Computed values

InGaN2 [R3m], +3.6% uniaxial strain along [0001] / LDA / E_strain: 15.13 meV atom⁻¹ / σ_uniaxial (tensile > 0): 10.23 GPa
body-centered cubic vanadium metal, +1% biaxial strain in the (001) plane, other dimensions held / MEAM (force field) / E_strain: 2.985 meV atom⁻¹ / direction-averaged in-plane stress σ_ip (positive for tension): 3.363 GPa
zinc-blende GaAs [F-43m], +0.75% shear strain between [110] and [001] / PET-MAD-S 1.6 (machine-learned potential) / E_strain: 0.190 meV atom⁻¹ / τ: 0.370 GPa
B1 lead monosulfide, +1.2% biaxial strain in the (001) plane / r²SCAN / E_strain: 3.340 meV atom⁻¹ / direction-averaged in-plane stress σ_ip (positive for tension): 1.678 GPa